Simulation summary

NaCl-type sodium iodide (-1.5% [111] uniaxial strain) was studied in DFT-PBE, where its hole mass (harmonic mean over directions) equals 0.790 m_e.
PbZrO3 in Amm2 (-1% uniaxial strain along [010]) was studied in DFT-r2SCAN, where its hole mass (harmonic mean over directions) equals 0.615 m_e, its energy relative to the unstrained cell equals 0.929 meV/atom and its uniaxial stress, positive in tension equals -1.887 GPa.
MgZnO2 in P-4m2, no. 115 ((110) biaxial strain, ε = -1.6%) was studied in PBE+D3(BJ), where its hole mass (harmonic mean over directions) equals 0.804 m_e, its energy relative to the unstrained cell equals 2.141 meV/atom and its mean in-plane stress, positive in tension equals -1.738 GPa.
InAl3O6 in Cm, no. 8 was studied in DFT-PBE, where its hole mass (harmonic mean over directions) equals 2.857 m_e.
Zn4SeTe3 in R3m, no. 160 was studied in TPSS, where its hole mass (harmonic mean over directions) equals 0.218 m_e.
Mo4SeTe7 in P3m1, no. 156 was studied in rev-vdW-DF2, where its hole mass (harmonic mean over directions) equals 1.597 m_e.
MgCdSn2O6 in Cm, no. 8 was studied in DFT-r2SCAN (remark: doubtful), where its hole mass (harmonic mean over directions) equals 4.413 m_e.
Within DFT-PBE, MgTiO3 in C2/m (+2% biaxial strain in the (001) plane) is found to have a hole mass (harmonic mean over directions) of 2.670 m_e.
Mg2GeSnO6 in Cc, no. 9 ((100) biaxial strain, ε = +0.5%) was studied in r2SCAN+D3(BJ), where its hole mass (harmonic mean over directions) equals 4.737 m_e.
Within DFT-PBEsol, Mg2LaTaO6 in R-3, no. 148 (remark: doubtful) is found to have a hole mass (harmonic mean over directions) of 1.691 m_e.
Within GLLB-SC, Ag2VNbO6 in Fm-3m, no. 225 is found to have a hole mass (harmonic mean over directions) of 1.824 m_e.
Within DFT-r2SCAN, Y2PF3 in Cmmm, no. 65 (under 4 GPa) is found to have a hole mass (harmonic mean over directions) of 2.123 m_e.
Within r2SCAN+rVV10, Sn3Ge4Si3 in Cm, no. 8 is found to have a hole mass (harmonic mean over directions) of 0.078 m_e.
CsKH6PbO6 in R3 was studied in DFT-PBE (remark: doubtful), where its hole mass (harmonic mean over directions) equals 4.011 m_e.
Ca6As2Cl3Br3 in Pmmm, no. 47 was studied in DFT-PBEsol, where its hole mass (harmonic mean over directions) equals 0.364 m_e.
Ga5ScN6 in R3 (on the lattice of Ga5AlN6) was studied in DFT-r2SCAN, where its hole mass (harmonic mean over directions) equals 0.635 m_e.
A sheet of BiSbTe3 was studied in DFT-PBEsol, where its hole mass (harmonic mean over directions) equals 0.475 m_e.
Within PBEsol+D3(BJ), Cs2HgCl4 in P21 (-1.6% biaxial strain in the (010) plane) (remark: doubtful: it relaxed to a cell whose proportions differ from the given one's by over 8%) is found to have a hole mass (harmonic mean over directions) of 0.916 m_e, an energy relative to the unstrained cell of 2.029 meV/atom and a mean in-plane stress, positive in tension of -0.686 GPa.
CdInAlO4 in R3m, no. 160 was studied in r2SCAN+D4 (remark: doubtful: the differences between the cells may be largely numerical noise or rounding), where its hole mass (harmonic mean over directions) equals 2.734 m_e.
Y2ScInN4 in R3m, no. 160 was studied in DFT-PBE, where its hole mass (harmonic mean over directions) equals 0.431 m_e.
Within DFT-PBE, TiGe3O8 in C2/m is found to have a hole mass (harmonic mean over directions) of 1.537 m_e.
Within revPBE, GaBP2 in R3m is found to have a hole mass (harmonic mean over directions) of 0.265 m_e.
TiO2 in P3221 (on the lattice of SnO2) was studied in DFT-r2SCAN (remark: doubtful), where its hole mass (harmonic mean over directions) equals 2.148 m_e. In experiments on unstrained TiO2 (anatase, I41/amd), the hole mass is 0.8 m_e.
Zn2HgTe3 in Imm2 was studied in DFT-PBE (remark: doubtful: the gap is so narrow that the bands may be inverted), where its hole mass (harmonic mean over directions) equals 0.074 m_e.
PbCO4 in I41md, no. 109 was studied in DFT-r2SCAN (remark: doubtful: the gap is so narrow that the bands may be inverted), where its hole mass (harmonic mean over directions) equals 3.751 m_e.
BaSrTi2O6 (BST 50/50) in I4mm, no. 107 was studied in DFT-PBEsol (remark: doubtful), where its hole mass (harmonic mean over directions) equals 1.186 m_e.
Within DFT (LDA), Zn2InGa3O8 in R-3m, no. 166 (using the Zn2InAl3O8 cell parameters) (remark: doubtful) is found to have a hole mass (harmonic mean over directions) of 2.721 m_e.
Zr2S3Se in P3m1 was studied in rev-vdW-DF2, where its hole mass (harmonic mean over directions) equals 0.311 m_e.
beta-gallium monoselenide in P63/mmc, no. 194 was studied in PBE+D3(BJ), where its hole mass (harmonic mean over directions) equals 0.216 m_e. As measured, GaSe (P63/mmc) has a hole mass of 0.2 m_e (hexagonal, along c).
WMoS4 in Pmma, no. 51 (under 1 GPa) was studied in optB88-vdW, where its hole mass (harmonic mean over directions) equals 0.649 m_e.
InGaS3 in C2/m (+0.5% biaxial strain in the (001) plane) was studied in DFT-r2SCAN (remark: doubtful), where its hole mass (harmonic mean over directions) equals 1.017 m_e.
Sn4S2SeTe in Pm, no. 6 (biaxially strained by +1% in the (100) plane, cell otherwise fixed) was studied in rev-vdW-DF2, where its hole mass (harmonic mean over directions) equals 0.863 m_e, its energy relative to the unstrained cell equals 1.132 meV/atom and its mean in-plane stress, positive in tension equals 0.691 GPa.